DFT results

* 2D layered perovskite Cs₃Sb₂I₉: at 0 K, the Pockels tensor max. clamped EO coefficient r_ij 0.00 pm/V, maximum clamped electro-optic figure of merit n³r/ε (ε along the field) 0.00 pm/V, maximum n³r (clamped) 0.00 pm/V
* CsMoO₃F (Cm, no. 8): at 0 K, r²SCAN max. clamped EO coefficient r_ij 17.57 pm/V, clamped Pockels figure of merit n³r maximised over direction 125.4 pm/V, maximum clamped EO figure of merit n³r/ε_r (ε_r in the field direction) 12.75 pm/V
* Cs2BrClF2 (R-3m): at 0 K, the Pockels tensor max. clamped EO coefficient r_ij 0.00 pm/V, maximum clamped electro-optic figure of merit n³r/ε (ε along the field) 0.00 pm/V, maximum n³r (clamped) 0.00 pm/V
* Cs₃AgAuI₅ (Cc, no. 9): at 0 K, r²SCAN+rVV10 max. clamped EO coefficient r_ij 12.42 pm/V, clamped Pockels figure of merit n³r maximised over direction 93.9 pm/V, maximum clamped EO figure of merit n³r/ε_r (ε_r in the field direction) 9.70 pm/V